{"formula": "HfO2/SiO2 on Si(110)", "case": "O atom (bonded to 2 Hf at 1.92 to 1.96 Å with an angle of 112°; 1.6 Å into the amorphous HfO2 from the SiO2/HfO2 interface nearest the channel's lower face) in a stack", "xc": "HSE", "remark": "one small model of the interface", "IAO partial charge on O in the ground state [e]": -0.71}
{"formula": "amorphous In-Ga-Zn-O (In:Ga:Zn = 2:2:1)", "case": "In atom (bonded to 5 O; 3.27 Å from the defect) at interstitial H (charge -1; as a hydroxyl; nearest metals Zn at 2.5 Å, In at 2.7 Å, Zn at 2.7 Å, In at 3.0 Å and Ga at 3.1 Å)", "xc": "r²SCAN", "remark": "such values missed their lab check, which had only other elements; a learned potential made the glass; metals trap two of the electrons, and in HSE06 such forms are almost never as stable as charge +1", "¹¹⁵In C_Q [MHz]": 127, "electric field gradient asymmetry parameter": 0.48}
{"formula": "clean Mo(110)", "case": "C atom (bonded to 3 H and C; one of 2 alike) of intact adsorbed iPrOH, coverage 0.89 per nm²", "xc": "r2SCAN ΔSCF on r2SCAN+rVV10 geometries", "remark": "the hole is probably overscreened in this small cell", "carbon 1s electron binding energy below the Fermi level after calibration against a single experimental peak [eV]": 285.56}
{"formula": "SiI3N(CH3)2_ads → SiI2N(CH3)2_ads + I_ads on silicon-terminated Mo3Si(110)", "xc": "harmonic transition-state theory on optB88-vdW//rev-vdW-DF2", "remark": "the same calculation in rev-vdW-DF2 missed its lab check on barriers; an adsorbate has partly split; DFT didn't follow the whole path", "decadic logarithm of the forward rate coefficient in s⁻¹ at 200 °C": 10.0, "decadic logarithm of the forward rate coefficient in s⁻¹ at 300 °C": 10.7, "decadic logarithm of the forward rate coefficient in s⁻¹ at 400 °C": 11.2}